First-principles data

1. Fe4Ge3 (P-3m1): r²SCAN E_form -0.03 eV per atom
2. zincblende SbTl: r²SCAN+rVV10 E_form 0.13 eV per atom
3. BaZnSbTe4 (P-1): r²SCAN E_form -0.75 eV per atom
4. Ti3Si (P42/n): r²SCAN E_form -0.53 eV per atom
5. Ca2CuO3 (Immm, No. 71): r²SCAN E_form -2.42 eV per atom
6. MoSc (Pm-3m, No. 221): r²SCAN E_form 0.43 eV per atom
7. Fe4H2K2Mn7O22 (C2/m, No. 12): r²SCAN+U E_form -1.78 eV per atom
8. Mn2O3Se2Y2 (I4/mmm, No. 139): r²SCAN E_form -2.49 eV per atom
9. InO4Sb (P-42_1m, No. 113), no spin: r²SCAN E_form -1.71 eV per atom
10. As4Sb2Zn3 (Fd-3m, No. 227): r²SCAN+rVV10 E_form 0.11 eV per atom
11. KBiMgIrO6 (R3): HSE06 E_form -1.30 eV per atom
12. Ga3Mg4Mn3 (Pmna, No. 53): r²SCAN E_form -0.17 eV per atom